{"compound": "TiZrSr2O6", "space_group": "#225", "method": "hybrid DFT (HSE06)", "calculated minimum vertical band gap [eV]": 4.016}
{"compound": "Zn2Mg2STe3", "space_group": "#160", "method": "DFT (PBEsol)", "calculated minimum vertical band gap [eV]": 0.418}
{"compound": "Sn4TeS7", "space_group": "P3m1", "system": "-1.5% biaxial strain in the (0001) plane", "method": "HISS", "calculated minimum vertical band gap [eV]": 1.673, "directionally averaged hole effective mass (harmonic mean) [m0]": 0.484}
{"compound": "PbBPO5", "space_group": "#152", "system": "at a pressure of 6 GPa", "method": "DFT (r2SCAN)", "calculated minimum vertical band gap [eV]": 5.440}
{"compound": "C2H9N4O4As", "space_group": "Cc", "system": "at 1.5 GPa", "method": "HSE06+D3(BJ)", "calculated minimum vertical band gap [eV]": 6.413}
{"compound": "AgNbS3", "space_group": "P21/m", "method": "HSE06+D3(BJ)", "calculated minimum vertical band gap [eV]": 0.649}
{"compound": "Sr2NaKCl6", "space_group": "#146", "system": "(10-10) in-plane biaxial strain of -0.8%", "method": "hybrid DFT (HSE06)", "calculated minimum vertical band gap [eV]": 6.667, "elastic strain energy [meV per atom]": 0.500, "mean in-plane normal stress in the tension-positive convention [GPa]": -0.228}
{"compound": "InCuCl4", "space_group": "#12", "method": "PBE0", "calculated minimum vertical band gap [eV]": 2.354}
{"compound": "HgMgSeTe", "space_group": "Pmn21", "method": "DFT (r2SCAN)", "calculated minimum vertical band gap [eV]": 0.772}
{"compound": "Si2Ge3", "space_group": "R3m", "system": "at 1.5 GPa", "method": "hybrid DFT (HSE06)", "calculated minimum vertical band gap [eV]": 1.554}
{"compound": "C32H16O6", "space_group": "#14", "system": "at a pressure of 1 GPa", "method": "mTASK", "calculated minimum vertical band gap [eV]": 1.175}
{"compound": "C2N2O3", "space_group": "#62", "method": "evGW@r2SCAN", "calculated minimum vertical band gap [eV]": 7.744}
{"compound": "Bi2SrO6", "space_group": "#162", "method": "MN12-SX", "calculated minimum vertical band gap [eV]": 2.908}
{"compound": "Al6In2AsPSb6", "space_group": "#8", "method": "revTPSS", "calculated minimum vertical band gap [eV]": 0.328}
{"compound": "ZrHfO4", "space_group": "#129", "method": "DFT-LDA", "calculated minimum vertical band gap [eV]": 3.362}
{"compound": "SnGe4S3Te2", "space_group": "#107", "method": "EV93", "calculated minimum vertical band gap [eV]": 0.390}